1. amorphous SiO2 with 4.1 OH/nm², (benzene)(1,3-cyclohexadiene)ruthenium adsorbed on a full inhibitor layer of (dimethylamino)trimethylsilane (bound by SiMe3(NMe2) + H* → SiC3H9* + C2H7N; 2.8 per nm²), surface cell area 1.45 nm²: HSE06-D3(BJ)//r²SCAN+rVV10 (remark: not checked against measurements; one patch of a glass that a learned potential made; the slab has a lower form) energy of molecular adsorption, with negative values meaning bound -0.68 eV
2. AlN (aluminium nitride), substitutional Zn impurity at the Al site (ZnAl), -1 charge state, 1 × 10²⁰ defects per cm³, excluding scattering by free carriers, isotropic average: r²SCAN + T-matrix and Boltzmann transport (remark: this method missed its lab check on dopants that give free carriers; the defect's scattering is probably a little low) suppression of the phonon thermal conductivity at 300 K 52 %, thermal resistivity increment ΔW (300 K) 3.1 m K/kW
3. the gas-phase dissociation Re(O)H⁺ → ReO + H⁺: ωB97M-V//ωB97X-D3(BJ) (remark: not checked against measurements; a ground state's spin is unsure; lacks the spin-orbit correction) ΔE_diss(0 K) 8.07 eV
4. the 180° domain wall on (11-20) in wurtzite CuBr, the armchair inversion boundary, at -3% biaxial strain across the polar axis: LDA on r²SCAN+rVV10 geometries (remark: not checked against measurements; a lower form on the path isn't counted) domain wall energy -14.4 mJ/m²
5. hexagonal lanthanum sesquioxide (space group P-3m1, trigonal), O self-interstitial complexed with a substitutional Zr impurity at the La site (O_i–Zr_La), charge -1, C3 but nearly C3v symmetry: HSE06 at r²SCAN's lattice bond length r(O–Zr) in the defect centre 1.924 angstrom
6. Mo(110) clean surface, reaction OH* → O* + H* (ligand's decomposition on a metal; following H2O → OH* + H), 1.12 nm² supercell: rev-vdW-DF2//r²SCAN+rVV10 (remark: not checked against measurements) reaction energy (ΔE_rxn) -1.07 eV, ΔE to the best-site product found -1.12 eV
7. Hf(OMe)4 adsorbed on TiN(111), with a full layer of O in the places of the next N, and H on one O in three, not dissociated, surface concentration 1.08E14 cm-2: r²SCAN+rVV10 (remark: an idealized termination) Bader net charge on the adsorbed molecule or its fragments 0.10 e, ΔWF on adsorption -0.60 eV
8. SrNi3Ge2 (space group P63/mmc), r2SCAN structure: PBEsol ρλ along the a axis at constant λ 9.11 ×10⁻¹⁶ Ω m², product of bulk resistivity and electron mean free path for current along c, with constant mean free path 96.5 ×10⁻¹⁶ Ω m², ρλ product (constant mean free path, from the direction-averaged conductivity) 13.1 ×10⁻¹⁶ Ω m²
9. ZnInGaO4 (IGZO) (space group R3m, rhombohedral), Al interstitial (Al_i): r2SCAN (remark: the guest may have taken a host atom's site) shortest Al–O bond length, q = +3 1.76 angstrom
10. gaseous Zn(SiH3)2, name: bis(silyl)zinc: binary-encounter-Bethe (BEB) theory on Hartree-Fock orbitals with an ωB97M-V threshold (remark: not checked against measurements) electron-impact TICS at 70 eV 12.0 Å², electron-impact TICS at 100 eV 11.2 Å², electron-impact TICS at 200 eV 8.59 Å², electron-impact TICS at 500 eV 5.06 Å², electron-impact TICS at 1000 eV 3.12 Å²
11. Al-doped rutile TiO2 with 2 Al replacing Ti and 1 O vacancy per 16 formula units, (110) film commensurately strained to a IrO2 substrate, minimum-energy configuration among those examined, Cm symmetry, ideal rutile axes ordered a ≤ b: PBEsol (remark: the same calculation in r2SCAN+rVV10 missed its lab check; the rutile cell can't hold a distortion that may lower it; for one orientation of the dopants; the cell is polar, so this may be a frozen ferroelectric's response; r2SCAN+rVV10 missed a lab check of how strain shifts anatase's soft mode; undoped rutile TiO2 comes out much too soft) frequency of the a-polarised soft phonon 63 1/cm, frequency of the soft mode polarized along b 63 1/cm, frequency of the soft mode polarized along c 86 1/cm, ratio of the soft-mode dielectric strength to the ionic permittivity along a 0.14, soft-mode share of the b-axis lattice permittivity 0.14, soft-mode fraction of the ionic dielectric constant along c 0.18
12. HfI4 on clean Co(0001), not dissociated, surface concentration 1.19E14 cm-2: vdW-DF2 shortest bond from adsorbate Hf to surface Co 2.35 angstrom
13. gas-phase formation of Ti(SiHCl2)Cl3 and HCl from TiCl4 and SiH2Cl2 by silylation: ωB97M-V//ωB97X-D3(BJ) (remark: not checked against measurements) 298 K activation enthalpy for the singlet channel measured from the separated-reactant asymptote 195.5 kJ/mol
14. Hhfac adsorbed on Cu(111), Hhfac: hexafluoroacetylacetone (enol): rev-vdW-DF2 adsorption zero-point energy difference, adsorbed minus free state 0.01 eV, net adsorbate charge (Bader partitioning of the electron density) -0.11 e, work function shift on adsorption at 1 adsorbate per 1.41 nm² -0.07 eV, ω_max of the adsorbate (harmonic) 3151 1/cm
15. gaseous HfCl3(NEtMe), name: trichloro(ethylmethylamido)hafnium: ωB97X-D3(BJ) distance from the Hf centre to the nearest ligand Cl atom 2.337 angstrom, maximum centre-to-ligand Hf–Cl distance 2.351 angstrom, Hf–N distance 1.972 angstrom, smallest Cl–Hf–Cl valence angle 110 degrees, largest chlorine–hafnium–chlorine bond angle 112 degrees, smallest Cl–Hf–N bond angle 107 degrees
16. monoclinic HfO2 (space group P21/c), Pb on Hf's site, charge -2, atom: Pb with 7 O at 2.25 to 2.55 Å, part of the defect: r²SCAN ΔSCF (remark: such values missed their lab check, which had only other elements; the frozen core may make Pb's shifts too large) Pb 4f core-level binding energy shift relative to substitutional Pb on the Hf site in charge state 0 -1.77 eV, initial-state Pb 4f binding-energy shift with respect to the Pb_Hf defect with charge 0 -2.01 eV, final-state contribution to the Pb 4f core-level shift relative to Pb on the Hf site in charge state 0 0.24 eV